{"formula": "largely disordered IrMg on amorphous Al2O3 with 4.5 O/nm² between them", "xc": "r2SCAN with HSE06 band edges", "remark": "a learned potential made the glass; doubtful", "hole barrier [eV]": 4.574}
{"formula": "film of Ti2C(111) on Ti2AlC(0001)", "xc": "r2SCAN+rVV10", "work of separation [J/m²]": 5.72, "shortest distance across [Å]": 2.15, "contact potential [eV]": 0.27}